DFT results

[DFT (PBE)] Sc2InN3 (P-3m1), neutral N vacancy (next to 6 Sc), under +3% of biaxial strain in the (0001) plane ({111} on the underlying cubic axes), 24-atom cell: calculated HOMO-LUMO energy gap ΔE_HL = 0.000 eV
[DFT (PBE)] trigonal ordered Al0.5In0.5CuO2 (P-3m1, #164), (11-20) facet, 4.7 Å thick film: surface energy γ = 0.9 J m-2
[DFT-LDA] trigonal Sc2Ge2Te5 (P-3m1, #164), v_Te⁰ (next to 3 Ge and 3 Sc), 36-atom cell, μ_i = μ_i(pure element) (remark: doubtful: it includes the strain energy of another functional's geometry): formation energy = 2.7 eV
[r2SCAN+D3(BJ)] W3S4Se2 (Cm): ΔE_f = -0.9 eV/atom